Computed values

gaseous SnCl3(OCH2CF3), name: trichloro(2,2,2-trifluoroethoxo)tin | binary-encounter-Bethe (BEB) theory on Hartree-Fock orbitals with an ωB97M-V threshold (remark: not checked against measurements) | electron-impact ionisation rate coefficient for Maxwellian electrons at kT = 2 eV 1.5e-16 m³/s | electron-impact ionisation rate coefficient for Maxwellian electrons at kT = 3 eV 1.8e-15 m³/s
a Si vacancy near the interface of nitrided SiO2 on the polar faces of 4H-SiC, 3.2 Å into the 4H-SiC from interface 1, the Si face, (0001), of 4H-SiC against nitrided SiO2 | TASK (remark: one site in one model; shallow levels aren't counted; the defect moves or rebonds away from this site; its rebonding leaves an atom further out short of a bond) | thermodynamically stable charge state with E_F at the 4H-SiC valence band maximum 2 e | stable charge state for E_F at the 4H-SiC conduction band minimum -4 e